HSE06, on the structure from r2SCAN, of the electrons alone, at long wavelengths predicts that rocksalt CaSe has a refractive index n (HSE06) of 2.229 and a birefringence Δn calculated with HSE06 of 0.000. In the lab, it shows a refractive index of 2.274 (B1, at 589 nm).
HSE06, on the structure from r2SCAN+U, of the electrons alone, at long wavelengths predicts that pyrophanite (MnO3Ti) (R-3, No. 148) has a refractive index n (HSE06) of 2.248 and a birefringence Δn calculated with HSE06 of 0.175. In the lab, it shows a refractive index of 2.21 (pyrophanite, at 589 nm, along c) and a size of the birefringence of 0.27 (pyrophanite, at 589 nm).